DFT results

| formula | space group | case | theory | remark | result |
|---|---|---|---|---|---|
| monoclinic zirconium dioxide | - | pair made of chlorine incorporated on the oxygen sublattice and a zirconium-site vacancy, charge -3, on the O site with 3 Zr at 2.05 to 2.16 Å, atom: Cl with 2 Zr at 2.50 to 2.59 Å and 9 O at 2.74 to 3.15 Å, part of the defect | HSE06 ΔSCF on r²SCAN geometries | such values missed their lab check, which had only other elements | Cl 2p binding energy minus that of chlorine substituting for oxygen in charge state +1 -1.81 eV |
| 4H-silicon carbide | - | pair made of chlorine incorporated on the carbon sublattice and an oxygen interstitial, 4H polytype, charge +1, on the C site with 4 Si at 1.89 Å, atom: Cl with 2 Si at 2.04 to 2.10 Å and 1 O at 2.23 Å, part of the defect | r²SCAN ΔSCF | such values missed their lab check, which had only other elements | Cl 2p binding energy minus that of chlorine substituting for carbon in charge state +3 -2.60 eV; initial-state component of the Cl 2p XPS chemical shift, referenced to chlorine substituting for carbon in the +3 charge state -2.86 eV; Cl 2p XPS shift due to final-state effects (referenced to chlorine substituting for carbon in the +3 charge state) 0.26 eV |
| alpha-aluminum oxide | - | pair made of chlorine incorporated on the oxygen sublattice and an oxygen-site vacancy, charge +1, atom: Cl with 4 Al at 2.15 to 2.29 Å and 9 O at 2.64 to 2.78 Å, part of the defect | r²SCAN ΔSCF | such values missed their lab check, which had only other elements | Cl 2p binding energy minus that of chlorine substituting for oxygen in charge state +1 -0.23 eV; initial-state component of the Cl 2p XPS chemical shift, referenced to chlorine substituting for oxygen in the +1 charge state -0.08 eV; Cl 2p XPS shift due to final-state effects (referenced to chlorine substituting for oxygen in the +1 charge state) -0.15 eV |
| wurtzite AlN | P63mc | Cl on N's site, charge 0, atom: Cl with 4 Al at 2.12 to 2.36 Å and 3 N at 2.73 Å, part of the defect | PBEsol ΔSCF on r²SCAN geometries | such values missed their lab check, which had only other elements | Cl 2p binding energy minus that of chlorine substituting for nitrogen in charge state +2 -2.47 eV |
| 2H-tungsten diselenide | - | pair made of chlorine incorporated on the selenium sublattice and a selenium-site vacancy, 2H polytype, at the measured lattice, charge -1, atom: Cl with 3 W at 2.43 to 2.45 Å, part of the defect | r²SCAN ΔSCF | such values missed their lab check, which had only other elements | Cl 2p binding energy minus that of chlorine substituting for selenium in charge state +1 -1.01 eV; initial-state component of the Cl 2p XPS chemical shift, referenced to chlorine substituting for selenium in the +1 charge state -0.99 eV; Cl 2p XPS shift due to final-state effects (referenced to chlorine substituting for selenium in the +1 charge state) -0.02 eV |